Ba2BiInSe5 in Cmc2_1, #36 by r²SCAN → r²SCAN bandgap excluding SOC 1.43 eV; vs measured: band gap = 1.4 eV